First-principles data

cesium tetrachloromercurate (Cs2HgCl4) [P2_1] (+1.6% biaxial strain in the (010) plane, other dimensions held) was studied in DFT (LDA), where its calculated band-gap energy equals 2.7 eV.